DFT results

| Formula | Space group | Case | Method | Result |
|---|---|---|---|---|
| rhombohedral Sn6AuNi5 | R-3 | -2.25% equibiaxial strain in (0001), other strain components zero | OFR2 | DOS within ~0.4 eV of E_F 0.459 states/eV per atom |
| orthorhombic Co2LaSbAs | Fmm2 | - | HSE06 | DOS within ~0.4 eV of E_F 0.323 states/eV per atom; spin polarisation in the vicinity of the Fermi level -0.68 %; maximum local spin moment 1.890 μB |
| triclinic Cu2ZnAu6 | P-1 | - | PBEsol+D3(BJ) | DOS within ~0.4 eV of E_F 0.291 states/eV per atom |
| tetragonal ordered VNi2Al1.5Ga1.5 | I4/mmm | - | r2SCAN | DOS within ~0.4 eV of E_F 0.493 states/eV per atom |